cubic Sc3TlN in Pm-3m, #221 was studied in DFT (PBE), where its E_form equals -1.10 eV/atom.
Within SevenNet-l3i5 (machine-learned potential), trigonal Zr3Fe6Sn2C in P-3m1, #164 is found to have an E_form of 0.06 eV/atom.
Within DFT (PBE), tetragonal SiWO5 in I4mm, #107 is found to have an E_form of -2.18 eV/atom.
CdZn2S2Se in P3m1 was studied in SevenNet-0 (machine-learned potential), where its E_form equals -0.69 eV/atom.
orthorhombic ordered GaP0.5As0.5 in Ima2, #46 was studied in DFT-LDA, where its E_form equals -0.34 eV/atom.
Within DFT (PBE), monoclinic GeZn6O7 in C2/m, #12 is found to have an E_form of -1.16 eV/atom.
Within LAK, tetragonal CaSnBi2 in P4/mmm, #123 (remark: doubtful: it includes the strain energy of another functional's geometry) is found to have an E_form of -0.18 eV/atom.
Within DFT-LDA, LiFeNbO4 in Imma (spins ferromagnetic) (remark: doubtful: it includes the strain energy of another functional's geometry) is found to have an E_form of -2.42 eV/atom.
orthorhombic Pb2SnS2Te in Imm2, #44 was studied in AM05, where its E_form equals -0.43 eV/atom.
Within DFT (PBEsol), rhombohedral WNbCSi in R3m, #160 is found to have an E_form of -0.23 eV/atom.
Within DFT (PBE), tetragonal Pb2ZrTiO6 (PZT 50/50) in I4/m, #87 (remark: doubtful: it includes the strain energy of another functional's geometry) is found to have an E_form of -2.40 eV/atom.
Within DFT (PBEsol), an isolated sheet of HfSnZr2Te8 (remark: doubtful: it includes the strain energy of another functional's geometry) is found to have an E_form of -0.58 eV/atom.
trigonal AlBNAs in P3m1, #156 was studied in PET-OMat-S (machine-learned potential) (remark: doubtful: it includes the strain energy of another functional's geometry), where its E_form equals -0.32 eV/atom.
Within MACE-MPA-0 (machine-learned potential), monoclinic SnGe2SiO8 in Pm, #6 is found to have an E_form of -1.98 eV/atom.
trigonal Zn3SeTe2 in P3m1, #156 was studied in vdW-DF-cx (remark: doubtful: it includes the strain energy of another functional's geometry), where its E_form equals -0.35 eV/atom.
RbNbF3 in Pm-3m was studied in DFT (PBE) (remark: doubtful: a missing or small moment may come from starting with too little spin, or none), where its E_form equals -2.07 eV/atom.